{"compound": "FeRh2Sn", "space_group": "I4/mmm", "system": "(100) surface, 6.1 Å film", "method": "SOGGA", "work function [eV]": 4.50}